Simulation summary

Formula; Symmetry; System; Theory; Static dielectric constant ε0
KHg2InSe4; I222; shear strain of +3% between the [100] and [010] directions; r2SCAN; 9.3
Ba2LiO2Br; R-3m; on the lattice of Sr2LiO2Br; r2SCAN+D4; 8.3
Sr5CaO6; C2/m; -; r2SCAN; 17.8
In6WO12; R-3; -2.4% [0001] uniaxial strain; r2SCAN; 36.8
ordered Mg0.6Zn0.4Se; I-4m2; -; PBEsol; 8.4
Mg4SnSiO8; P3m1; -; PBEsol; 11.0
Ag2AlBS4; I-4; (001) biaxial strain, ε = +1.5%; r2SCAN; 8.7
RaCaPd2O6; P3m1; -; PBEsol; 14.9